{"compound": "MgZnSe2", "space_group": "P-4m2", "system": "Bi on Zn's site, an ordered alloy", "method": "r²SCAN+rVV10", "Bi–Se nearest-neighbour bond length for charge 0 [angstrom]": 2.78, "Bi displacement from the ideal lattice site, charge state 0 [angstrom]": 0.71, "Bi–Se nearest-neighbour bond length for charge -1 [angstrom]": 2.82, "Bi displacement from the ideal lattice site, charge state -1 [angstrom]": 0.91}
{"compound": "α-As₂Se₃", "system": "substitutional bismuth impurity at the selenium site, occupying 4e with 2 As neighbours at an average 2.45 Å", "method": "HSE", "Bi–Se nearest-neighbour bond length for charge +3 [angstrom]": 2.79, "Bi displacement from the ideal lattice site, charge state +3 [angstrom]": 1.04, "Bi–As nearest-neighbour bond length for charge +1 [angstrom]": 2.82, "Bi displacement from the ideal lattice site, charge state +1 [angstrom]": 0.69, "Bi–As nearest-neighbour bond length for charge 0 [angstrom]": 2.76, "Bi displacement from the ideal lattice site, charge state 0 [angstrom]": 0.41}